First-principles data

compound, symmetry, system, functional, remark, result
CdZn₃Se₄, P3m1, -, PBEsol, -, "density 5.438 g/cm^3; average nearest-neighbor distance 2.465 Å; unit-cell parameter a 4.051 Å; lattice constant c 13.41 Å; ⟨d_NN⟩ (Se site, 4-fold coordination) 2.495 Å"
BaZnPF, P4/nmm, -, LAK, -, conduction-band effective mass 0.27 m_0
HgZn₅S₆, P3m1, -, PBE, -, conduction-band effective mass 0.14 m_0
Ru₂FeBi, Fm3̄m, -, SevenNet-l3i5 (machine-learned potential), without LO-TO splitting, highest-frequency Γ mode without LO–TO splitting 148 cm-1
HfGeSi₂O₈, Pm, (010)-plane biaxial strain: +1.5%, optB86b-vdW, -, conduction-band effective mass 0.58 m_0
BScN₂, P4̄m2, -, PBEsol, doubtful: the cell is unstable against strain in DFT, elastic constant C11 341.1 GPa; elastic constant C12 100.5 GPa; elastic constant C13 148.3 GPa; elastic constant C33 436.1 GPa; elastic constant C44 -183.8 GPa
Cs4CuVF8, I4/mcm, -, r²SCAN, -, "calculated E_g sampled on the k-grid (possibly larger than the full-zone gap, set to 0 when less than 0.1 eV) 0.00 eV"
BaPbZr2O6, P4/mmm, -, r2SCAN0, -, calculated minimum direct energy gap 5.792 eV
W₄MoCAs₄, P3m1, (112̄0)-plane biaxial strain: -1.5%, PET-MAD-S 1.6 (machine-learned potential), -, volume 14.6 Å³ per atom
PtNiGeSi, Pmn2₁, -, MACE-MPA-0 (machine-learned potential), -, compression modulus 145 GPa
TiTaSi₂, P6̄m2, uniaxial strain ε = +2.4% along [001], r²SCAN, -, average DOS within approximately ±0.2 eV of the Fermi level 0.440 states/eV per atom; average electron speed at the Fermi level 6.339 10⁵ m/s; stress along the uniaxial loading direction (positive for tension) 1.524 GPa
Zn2SSe, F-43m, -, MACE-MPA-0 (machine-learned potential), -, formation energy from the elements -0.76 eV atom⁻¹
Pb₈S₂Se₃Te₃, Pm, -, LDA, -, calculated band gap 0.63 eV
t-hafnium oxide, -, "(001) plane strained biaxially by +1.5%, remaining dimensions unchanged", PBEsol, -, elastic strain energy 9.001 meV/atom; ⟨σ_∥⟩ (tension positive) 9.091 GPa
Sc4AlN5, I4/mmm, -, PET-MAD-S 1.6+D3(BJ) (machine-learned potential), -, compression modulus 210 GPa
GdZnTl, P6₃/mmc, (0001)-plane biaxial strain: -0.8%, PBE+U, -, maximum site-projected spin moment 7.238 Bohr magnetons